Task: estimate the DFT-r2SCAN result for Au on Si's site next to interstitial O in diamond cubic Si (space group Fd-3m) (charge +1) (remark: such values missed their lab check; one k-point can split like atoms by about 0.3 eV; the frozen core may make Si's shifts 10 to 20% too large).
Answer: Si 2p EB(defective) − EB(pristine) in the initial-state picture for an atom 1.5 Å from the defect centre 1.02 eV, initial-state Si 2p core-level binding energy shift relative to the pristine crystal, averaged over 2 atoms at 2.9 Å from the defect center (lower value of 2 inequivalent site types at that distance) 0.47 eV, initial-state chemical shift of the silicon 2p binding energy, referenced to the perfect lattice, for the atom with the higher value of 2 distinct kinds lying 2.9 Å from the centre of the defect 0.65 eV, initial-state Si 2p BE shift vs. the perfect crystal (avg. of 2 atoms, 3.3 Å from defect center) 0.14 eV, Si 2p EB(defective) − EB(pristine) in the initial-state picture for an atom 3.4 Å from the defect centre 0.51 eV and initial-state Si 2p BE shift vs. the perfect crystal (avg. of 2 atoms, 3.8 Å from defect center) 0.04 eV

Q: What does DFT-r2SCAN give for a Mg atom occupying a Si lattice site paired with a P atom occupying a Si lattice site in low quartz (silicon dioxide) (q = -1) (remark: such values missed their lab check)?
A: The Si 2p EB(defective) − EB(pristine) in the initial-state picture for an atom 4.1 Å from the defect centre is -1.89 eV, the O 1s EB(defective) − EB(pristine) in the initial-state picture for an atom 4.5 Å from the defect centre is -1.14 eV and the Si 2p EB(defective) − EB(pristine) in the initial-state picture for an atom 4.5 Å from the defect centre is -0.04 eV.